## 1T-HfS2 (P-3m1), sheet, 2 layers
PET-MAD-S 1.6+D3(BJ) (machine-learned potential) results
cleavage energy: 0.35 J/m²

## rhombohedral Sb (R-3m), (0001) surface, 7.4 Å film
DFT (LDA) results
work function: 4.61 eV
experimental value: Sb (rhombohedral, R-3m): work function = 4.55 eV

## rock-salt ZrN, (001) surface, thickness t = 4.6 Å
DFT-PBEsol results
surface energy: 1.64 J/m²

## Tl2CO (P3m1)
DFT-PBE results
calculated band gap: 0.00 eV

## SnSSe (P-3m1), Bi substituting for Se, 1 in 8
PBE+D3 results
remark: doubtful: it includes the strain energy of another functional's geometry
substitution energy: 1.36 eV

## CuNiCo (Imm2, orthorhombic), (100) surface, thickness t = 4.9 Å
DFT-PBEsol results
surface energy: 2.46 J/m²

## Li2Mg4GaAg (P4/mmm)
revTPSS results
volume: 18.0 Å³ per atom

## LaOBiS2, sheet
DFT-PBE results
lattice constant a: 4.036 Å
mean distance to the nearest neighbour: 2.529 Å
height between the outermost atoms: 11.23 Å
mean distance from S to its nearest neighbour: 2.692 Å

## ordered CaInSb$_{0.75}$As$_{0.25}$ (R3m, rhombohedral)
DFT-PBE results
remark: doubtful: it includes the strain energy of another functional's geometry
energy of mixing from CaInSb and CaInAs in the R3m structure: 3.666 meV/atom

## Ni$_{4}$Ir$_{2}$FeGe (Pmmm, orthorhombic), Cu-for-Ni substitution, (100) biaxial strain ε$_{∥}$ = -0.5% (ordered-cell indexing), 12.5% Cu
DFT-PBE results
lattice constant a: 3.743 Å
lattice constant b: 5.112 Å
lattice constant c: 5.175 Å
mean distance from the doped site to its 12 nearest neighbours: 2.611 Å
change in volume per atom: 0.343 %

## CoCdO$_{2}$ (R$\bar{3}$m, rhombohedral)
DFT-PBEsol results
energy of formation: -0.73 eV per atom

## SnTiS$_{4}$ (I$\bar{4}$, tetragonal), neutral Ti-on-Sn antisite, supercell size: 30 atoms, reference: pure elements
DFT-PBE results
remark: doubtful: it includes the strain energy of another functional's geometry
defect formation energy: -2.80 eV

## beta-brass (ZnCu), (110) surface, thickness t = 12.4 Å
DFT-PBEsol results
mean distance to the nearest neighbour: 2.511 Å
distance between the film's outermost nuclei: 10.60 Å
shortest distance between two atoms: 2.501 Å

## MoRu2Co (P4/mmm), neutral Mo vacancy, 32-atom cell
vdW-DF-cx results
density of states within about 0.4 eV of the Fermi level: 1.098 states/eV per atom

## YLaO$_{3}$ (P3m1, trigonal), (11$\bar{2}$0) surface, thickness t = 5.7 Å
HSE06@PBE results
calculated band gap: 3.84 eV

## GeSc$_{2}$Te$_{4}$ (I$\bar{4}$m2, tetragonal), (100) surface, thickness t = 5.9 Å
DFT-PBEsol results
electron affinity: 4.17 eV

## GeBi2S2Te2 (R-3m), (10-11) surface, 3.5 Å film
DFT-PBE results
mean distance to the nearest neighbour: 2.664 Å
distance between the film's outermost nuclei: 2.319 Å
shortest distance between two atoms: 2.488 Å

## CuPdIr$_{2}$B$_{2}$ (Cc, monoclinic)
DFT (LDA) results
density of states within about 0.4 eV of the Fermi level: 0.367 states/eV per atom

## Ba$_{2}$N (R$\bar{3}$m, rhombohedral), (11$\bar{2}$0) surface, thickness t = 9.8 Å
optB86b-vdW results
density of states within about 0.2 eV of the Fermi level: 0.442 states/eV per atom

## Re2MoO9 (Cmmm)
BLYP results
remark: doubtful
density of states within about 0.4 eV of the Fermi level: 0.308 states/eV per atom

## Cd$_{2}$AsCl (R3m, rhombohedral)
DFT-PBEsol results
remark: doubtful
elastic constant C44: 5.72 GPa
Poisson's ratio (Hill average): 0.364
longitudinal speed of sound in a polycrystal: 3.094 km/s
transverse speed of sound in a polycrystal: 1.432 km/s
elastic Debye temperature: 157.1 K

## ordered Cd$_{0.75}$Zn$_{0.25}$S$_{0.25}$Se$_{0.75}$ (Cm, monoclinic), (010) surface, thickness t = 4.2 Å
WC results
ionization potential: 6.08 eV

## SiC (P63/mmc)
DFT (LDA) results
density of states within about 0.2 eV of the Fermi level: 0.119 states/eV per atom

## O3-lithium cobalt dioxide, lead-on-cobalt substitution, doped at 1 in 13, biaxially strained by +2% in the (0001) plane
DFT (r2SCAN) results
calculated gap between filled and empty levels: 0.000 eV

## YHf2B6 (R-3m)
PET-OMAD-S (machine-learned potential) results
energy of formation: -0.90 eV per atom

## Ge$_{3}$C (R3m, rhombohedral), (11$\bar{2}$0) surface, thickness t = 3.7 Å
DFT-PBE results
surface energy: 0.39 J/m²

## β-BeO, (001) surface, thickness t = 12.1 Å
HSEsol results
ionization potential: 8.30 eV

## Co3PtGeSi3 (R3), neutral Co-on-Pt antisite, 32-atom cell
DFT-PBE results
mean outward shift of the defect site's first shell of neighbours: -0.073 Å
largest shift of a host atom: 0.120 Å

## PbSb2O6-type CaSb2O6 (P-31m), (11-20) surface, 8.0 Å film
PBE+D3(BJ) results
ionization potential: 6.89 eV

## ordered Sc$_{0.6}$Al$_{0.1}$In$_{0.3}$N (Pm, monoclinic)
DFT-PBE results
remark: doubtful: it includes the strain energy of another functional's geometry
energy of mixing from Sc3In2N5 and Sc3Al2N5 in the R-3m structure: 25.23 meV/atom

## MnPd4Zn (P21/m), (010) surface, 4.1 Å film
DFT (r2SCAN) results
remark: not the ground state
work function: 4.66 eV

## Sn$_{3}$Ti$_{3}$N$_{8}$ (P$\bar{6}$, hexagonal)
DFT-PBEsol results
calculated widest gap near the Fermi level: 1.398 eV
calculated gap between filled and empty levels: 1.398 eV